Computed values

1. Co3Zn (P-6m2): HSE V/N 12.2 Å3/atom
2. BaAl2O4 (P6322), +3% uniaxial strain along [0001]: HSE computed E_g^dir 5.735 eV, E(ε) − E(0) 7.966 meV per atom, uniaxial stress (+ tensile, − compressive) 5.818 GPa [experiment: unstrained BaAl2O4 (P63): band gap = 5.8 eV (approximate)]
3. orthorhombic Fe5 Pt1 (Cmmm, No. 65): r²SCAN density of states within about 0.2 eV of the Fermi energy 0.401 states/eV per atom, spin polarization near E_F -35.42 %, largest local magnetic moment (spin contribution) 2.986 Bohr magnetons
4. trigonal As1 Ga1 In1 P1 (P3m1, No. 156), (10-10) in-plane biaxial strain of -0.8%: GGA-PBEsol V/N 23.8 Å3/atom
5. rhombohedral Ta2 W5 (R-3m, No. 166): optB88-vdW density of states within about 0.2 eV of the Fermi energy 0.397 states/eV per atom
6. tetragonal Mg1 Rb2 Si1 Te4 (I-42m, No. 121): DD-RSH-CAM computed E_g^dir 2.747 eV
7. CV2 (P-3m1): vdW-DF-cx density of states within about 0.4 eV of the Fermi energy 0.601 states/eV per atom
8. WV2Ru5 (Fmm2): GGA-PBEsol min. optical phonon freq. at Γ (imag. as negative) 81.94 cm⁻¹, electron-phonon coupling strength λ 0.795, mean free path of electrons at 300 K 2.560 nm
9. orthorhombic C1 N3 V2 W2 (Cmmm, No. 65): r²SCAN formation energy from the elements -0.41 eV/atom
10. Mo4N3 (Cmmm): r2SCAN+D3(BJ) V/N 10.8 Å3/atom
11. orthorhombic S1 Sc3 (Cmcm, No. 63): r²SCAN (remark: without LO-TO splitting) highest Γ-point phonon frequency 286 cm⁻¹
12. alpha-hexacelsian (barium aluminum silicate): DD-r2SCANH computed bandgap 8.91 eV